First-principles data

compound, space group, case, measured, functional, remark, result
RbSbTeO6 (013) surface, Imma, -, -, DFT-r2SCAN, may be polar, surface formation energy 1.24 J/m2
CuAlTe2, I-42d, (112) surface, -, DFT-r2SCAN, may be polar, surface formation energy 0.52 J/m2
ordered Cd0.2Zn0.8Te, I-4, -, -, r2SCAN+rVV10, -, formation enthalpy -0.53 eV/atom
iron arsenide sulfide, P2_1/c, -, -, "G0W0 from r2SCAN, before the exciton", -, "calculated QP gap Eg (G₀W₀, no e–h interaction) 0.90 eV"
CaTiGeO5, C2/c, -, -, DFT-HSE06, -, calculated E_gap 4.48 eV
tetraarsenic pentasulfide, P2_1, -, "As4S5 (uzonite, P21/m): density = 3.41 g/cm³ (from X-ray cell)", r2SCAN+rVV10, -, calculated density 3.28 g cm⁻³; E_compound − E_competing phases 51 meV per atom; cohesive energy per atom 3.19 eV/atom
CaGeSe2, Pm, -, -, DFT-HSE06, -, calculated smallest direct gap 1.13 eV
Cd4Se3S, Pmn21, "gap: HSE06, wavelength: 248, period: 100, width: 30, height: 300", -, "r2SCAN+rVV10 with the gap of HSE06, with independent particles", -, "refractive index n of the film at 248 nm 2.89; k (film, λ = 248 nm) 1.29"
Ag2HgGeTeS3, P1, "gap: own, wavelength: 2000, thickness: 500", -, r2SCAN with independent particles and r2SCANh's gap, -, difference in optical absorption threshold between polarizations 0.23 eV; α at λ = 2000 nm 0.00 per μm; maximum theoretical power conversion efficiency (PCE) of a solar absorber layer 500 nm thick 30.6 %; independent-particle electronic dielectric constant 7.82
wurtzite lithium chloride (21-30) surface, -, -, -, DFT-r2SCAN, -, surface formation energy 0.27 J/m2
Ba2NiGa, R3m, -, -, DFT-PBEsol, -, G 4 GPa; elastic modulus (E) 11 GPa
Ba5OS4, R-3m, -, -, "a learned potential, harmonic, on a structure that the potential relaxed and DFT didn't", -, "lowest Γ-point optical phonon frequency from a machine-learned potential (negative if imaginary) 43 1/cm; MLIP highest zone-center phonon frequency without the non-analytical correction 310 1/cm; lowest cell-doubling zone-boundary phonon frequency (MLIP, imaginary modes shown as negative) 24 1/cm; most negative phonon frequency (MLIP, 0 if no imaginary modes) 0 1/cm; maximum phonon frequency (machine-learning potential) 337 1/cm; average phonon frequency from a machine-learning interatomic potential 140 1/cm"
Sc6TeSe2, P21/c, -, -, DFT-r2SCAN, -, G 36 GPa; elastic modulus (E) 93 GPa
Zr2FeNi6 (001) surface, C2/m, -, -, DFT-r2SCAN, -, surface formation energy 2.22 J/m2
In2CS, I-42d, -, -, DFT-r2SCAN, -, calculated density 5.48 g cm⁻³; E_compound − E_competing phases 359 meV per atom; cohesive energy per atom 3.84 eV/atom
Y3Sc2Al3O12 garnet (110) surface, -, -, -, DFT-r2SCAN, -, surface formation energy 2.45 J/m2
aluminium arsenite, R-3, -, -, r2SCAN+D4, -, exfoliation energy (E_exf) 14.7 meV/Å^2; exfoliation energy without dispersion correction 2.2 meV/Å^2
Sc4TeS2, R-3m, -, -, "r2SCAN+rVV10, from the optical spectrum", -, ħω_p (Drude) 2.33 eV
ScTe5 (001) surface, P-1, -, -, DFT-r2SCAN, -, surface formation energy 0.08 J/m2
calcium selenite, R-3, temperature: 300, -, Boltzmann equation in the hybrid HSE06, -, "average lattice thermal conductivity at 300 K from the Boltzmann transport equation (HSE06) 2.35 W m-1 K-1; lattice contribution to the thermal conductivity at 300 K, minimized over direction (Boltzmann equation, HSE06 hybrid functional) 2.21 W m-1 K-1; HSE06 Boltzmann-transport lattice thermal conductivity anisotropy (highest/lowest direction) at 300 K 1.20; mean relative phonon linewidth at 300 K (BTE, HSE06) 2.96 %; coherence (tunnelling) conductivity normalised to total κL at 300 K (HSE06 + BTE) 19.85 %"
Ca2GaN, Cmcm, -, -, DFT-r2SCAN, -, magnetic moment per atom 0.00 μB per atom
AcGaN, R-3m, (01-12) surface, -, r2SCAN+rVV10, -, surface formation energy 1.18 J/m2
In4GeSb2Te (110) surface, I-42m, -, -, DFT-r2SCAN, -, surface formation energy 0.45 J/m2
Cu2CdSnSe2S2, C2, -, -, DFT-HSE06, -, magnetic moment per atom 0.00 μB per atom